Crystal & Space group & System & Theory & Remark & Result \\
\hline
InGaZnO$_4$ & No. 10 & interstitial Pt diffusion, with its cations ordered, path: the lowest for long-range travel along one line, charge +2 & r2SCAN meta-GGA & a rival form or path lies close; not checked against measurements & migration volume (positive if pressure raises the barrier) 1.9 Å³; slope of the migration barrier with tensile biaxial strain in the (001) plane 45 meV/%; slope of the migration barrier with tensile strain under uniaxial stress along [100] -24 meV/% \\
amorphous SiO2 with 4.1 OH per nm², carrying the product of O-H* + MoCp2H2 → O-MoH(C5H5)2* + H2 & - & reaction MoH(C5H5)2* + H2 → MoH2(C5H5)* + CpH, 1.45 nm² surface unit cell, gas-phase pressure of 10 Pa & transition-state theory on HSE06-D3(BJ)//r2SCAN+rVV10 & not checked against measurements; from a constrained structure, not a true saddle; one patch of a glass that a learned potential made; the precursor's own reaction is doubtful; the slab has a lower form; with estimated vibrations & Arrhenius activation energy of the reaction from the adsorbed state (250 °C) 1.95 eV; log10 of the rate constant of the reaction from the adsorbed state in s⁻¹ (250 °C) -7.3; log10 of the reaction probability per collision (250 °C) -19.7 \\